orthorhombic Cs3 F1 H2 [Immm] was studied in PBEsol (remark: doubtful), where its electron effective mass equals 0.77 m_0. tetragonal Br4 Cs5 H1 [I4/m] was studied in r2SCAN, where its electron effective mass equals 0.66 m_0. Within PBEsol, GdAuF6 [R-3] (remark: doubtful) is found to have an electron effective mass of 0.91 m_0. tetragonal Ca1 Cu1 N1 [P42/mmc] was studied in TASK, where its electron effective mass equals 0.18 m_0.